Simulation summary

crystal, space group, theory, density [g/cm³], energy above competing phases [meV/atom], cohesive energy [eV/atom], states at Fermi level [per eV per atom]
trigonal GaYBr, No. 164, r2SCAN+rVV10, 5.14, -44, 4.38, 0.18